Simulation summary

- adsorbed Mn monomer on ML 1T-ZrS$_2$: HSE06+D3(BJ)//r²SCAN+rVV10 (remark: the same calculation in r2SCAN+rVV10 missed its lab check on metal adatoms; the program warned about an electronic state; may depend on the cell and k-mesh) adsorption energy from the free atom (negative if bound) -2.443 eV
- amorphous In-Ga-Zn-O (In:Ga:Zn = 1:3:2), O atom (of a hydroxyl; neighbours Ga at 1.91 Å (which has 4 O), Ga at 1.94 Å (5 O); H at 0.997 Å; 1.0 Å from the defect) at interstitial H (charge +1; as a hydroxyl; nearest metals Ga at 2.4 Å, Ga at 2.5 Å, Ga at 2.5 Å, Zn at 2.6 Å and In at 3.1 Å): DFT (r2SCAN) (remark: not checked against measurements; a learned potential made the glass; without the cell's charged background, about 0.2 eV higher per unit of positive charge; with the core hole its sign may differ) initial-state O 1s binding-energy shift (relative to its element's mean in the defect-free film) 1.40 eV, initial-state O 1s binding-energy shift (relative to the same atom without the defect) 1.64 eV